First-principles data

formula  space group  system  theory  remark  smallest-magnitude principal value of the ¹⁷⁷Hf hyperfine tensor [MHz]  ¹⁷⁷Hf HFC principal value A_ii (second largest in magnitude) [MHz]  ¹⁷⁷Hf principal hyperfine coupling constant (largest in magnitude) [MHz]
monoclinic HfO2  P21/c  Sr on Hf's site, charge -1, spin 1/2, about C1 symmetry, nucleus: Hf with 7 O at 2.03 to 2.28 Å, 3.89 Å from the atom with the most spin  DFT-HSE06  this charge is never the stable one; the isotropic part lacks core polarization  3.90  4.03  13.8